Computed values

Q: What does PBE+U give for orthorhombic AgO6SrV2 (Cmmm)?
A: The average volume per atom is 11 Å³/atom.